DFT results

| crystal | symmetry | system | theory | remark | result |
|---|---|---|---|---|---|
| Ir3Cu intermetallic | I4/mmm | - | DFT (LDA) | - | calculated band gap 0.00 eV |
| AuCu5 intermetallic | P-62m | - | HISS | - | N(E) within ~0.2 eV of E_F 0.226 states/eV per atom |
| nickel aluminum arsenide Ni5AlAs | P4/mmm | - | PET-OMat-S (machine-learned potential) | without LO-TO splitting | highest Γ-point phonon frequency 321 cm-1 |
| NiSeO3 | Pnma | -1.5% equibiaxial strain in (001) | PBEsol+DMFT | not the ground state | largest long-lived d-shell local moment in the paramagnetic state 1.885 μ_B; largest instantaneous d-shell moment m_inst 1.918 μ_B |